First-principles data

We ran DFT-PBEsol on TaNbV₂O₁₀ (P4) (+2.4% uniaxial strain along [001]) and found that its average lateral strain is -0.454 %.